DFT (LDA) run on HgCs2O2 (I4/mmm), (110) face, 6.4 Å film finished: ionization potential (IP) = 3.67 eV